Simulation summary

| crystal | symmetry | method | lowest zone-centre optic mode frequency (negative when imaginary) [cm-1] |
|---|---|---|---|
| orthorhombic Au₅Ag | Cmmm, orthorhombic | DFT (PBEsol) | 67.70 |
| trigonal Y₃PtZn₂ | P3̄m1, trigonal | PET-OMat-S (machine-learned potential) | 45.10 |